First-principles data

hexagonal Ce3Ni13B2 in P6/mmm, hexagonal by r2SCAN meta-GGA -> net magnetic moment 0.01 μB per atom